[r2SCAN+rVV10] Sr2InUS6 [R3]: electron effective mass = 2.30 m_e
[DFT (r2SCAN)] La5YN6 [C2/m, No. 12]: electron effective mass = 0.26 m_e
[r2SCAN+rVV10] ordered PbI1.5Br0.5 [P63mc, No. 186]: electron effective mass = 0.49 m_e
[DFT (r2SCAN)] Na3B6O10Br [Pnma, No. 62]: electron effective mass = 0.54 m_e